Calculated properties

## (110)-oriented TaCs2Br6 surface (Fm-3m, no. 225), 11.3 Å thick layer
rev-vdW-DF2 results
remark: doubtful: it includes the strain energy of another functional's geometry
specific surface energy: 0.21 J/m2

## In4Ga4Se7Te (P1), neutral In vacancy (site 2 of 4), 32-atom cell, from the pure elements
rVV10 results
formation enthalpy: 2.39 eV

## In2Co (I4/mcm, no. 140)
DFT-PBEsol results
a-axis lattice constant: 6.230 Å
c-axis lattice parameter: 5.645 Å
crystal density: 8.747 g/cm³
avg. NN distance rNN: 2.649 Å
shortest interatomic distance: 2.649 Å
measured: In2Co (CuMg2 type, Fddd): density 8.68 g/cm³

## Ir5Cr, slab model of the (10-10) surface, t_film ≈ 12 Å, surface ∥ parent {11-20}_hex
DFT-PBEsol results
calculated band gap Eg: 0.00 eV

## (110)-oriented AgBO2 surface (I-42d, no. 122), 4.9 Å thick layer
DFT-r2SCAN results
calculated lowest direct band-gap energy E_dir: 2.086 eV

## AgMgF4 (P21/c, no. 14), neutral H_i, 24 atoms/cell
DFT-r2SCAN results
DOS within ~0.4 eV of EF: 0.283 states/eV per atom

## Ge2Si13As (P1, no. 1), intermediate defect pair
DFT (LDA) results
calculated electronic gap between occupied and empty levels: 0.000 eV
calculated largest spacing between adjacent energy levels near the Fermi level: 0.206 eV

## BiAuLa (P63/mmc, no. 194)
HISS results
calculated electronic gap between occupied and empty levels: 0.000 eV

## Ga4Pt4MgCaBa2 (C2/m, no. 12)
vdW-DF-C09 results
remark: doubtful: it includes the strain energy of another functional's geometry
ΔEf: -0.81 eV/atom

## Ti4Si2CN (P-3m1, no. 164), Ge_Si, 1 in every 8 substituted
MACE-MPA-0 (machine-learned potential) results
substitution energy: 0.01 eV

## (11-20)-oriented ordered CdS0.4Se0.6 surface (R3m, no. 160), 4.2 Å thick layer
vdW-DF3-opt2 results
ionization potential (IP): 5.97 eV

## (100)-oriented V2Ta3C5 surface (C2/m, no. 12), 8.9 Å thick layer
DFT-PBEsol results
DOS within ~0.2 eV of EF: 0.382 states/eV per atom

## MnSi2, (001) film, about 15 Å thick, with Ge for the outermost Si
PBEsol+DMFT results
largest long-lived d-shell local moment in the paramagnetic state: 0.745 Bohr magnetons
largest instantaneous d-shell magnetic moment: 1.943 Bohr magnetons
quasiparticle mass enhancement: 2.099

## (10-10)-oriented InAu2Sr surface (P63/mmc, no. 194), 4.1 Å thick layer
DFT-PBEsol results
remark: doubtful
work function: 3.26 eV

## SrCu2O3 (P2/m)
PBEsol+DMFT results
largest long-lived d-shell local moment in the paramagnetic state: 0.796 Bohr magnetons
largest instantaneous d-shell magnetic moment: 0.921 Bohr magnetons

## (10-10)-oriented Ga2Rh2Ge surface (P-3m1, no. 164), 3.6 Å thick layer
DFT-r2SCAN results
specific surface energy: 1.58 J/m2